Calculated properties

NaPb3PmO5 (Pmma)
functional: DFT-r2SCAN
volume per atom: 21.3 Å3/atom

RuAu2O5 (P2_1/c)
functional: r2SCAN+rVV10
computed electronic band gap: 0.00 eV